Simulation summary

Crystal, Space group, System, Method, Remark, E_form [eV], experimental value
Mg₂GaAl₃O₈, No. 166, "neutral O monovacancy (VO) (next to 3 Al and 1 Mg), 28-atom cell, from the pure elements", r2SCAN+D3(BJ), -, 7.36, -
YSc₅N₆, No. 10, "neutral Y-on-Sc antisite (YSc) (site 2 of 3), 24-atom cell, from the pure elements", DFT-PBEsol, -, 0.95, -
NbWMo2S8, Pmm2, "neutral S vacancy (next to 2 Mo and 1 Nb), 24-atom cell, from the pure elements", optB88-vdW, doubtful: it includes the strain energy of another functional's geometry, 2.85, -
B-Ta₂O₅, -, "neutral O monovacancy (VO) (site 3 of 3), 28-atom cell, Ta-rich", MACE-MPA-0 (machine-learned potential), -, 1.39, -
NaAuF₄, No. 140, "neutral F self-interstitial (Fᵢ), 24-atom cell, from the pure elements", DFT-PBE, doubtful: it includes the strain energy of another functional's geometry, 0.84, -
Ru₂B₃, No. 194, "neutral B monovacancy (VB) (3-fold site), 40-atom cell, Ru-rich", PET-MAD-S 1.6 (machine-learned potential), -, 0.83, -
In₃P₂Sb, No. 156, "neutral Sb monovacancy (VSb), 24-atom cell, from the pure elements", MACE-MPA-0 (machine-learned potential), -, 1.14, -
body-centered cubic Li, -, "neutral single vacancy (VLi), 32-atom cell, from the pure elements", DFT-r2SCAN, -, 0.49, Li (Im-3m): vacancy formation energy = 0.48 eV (high end of differing experimental values)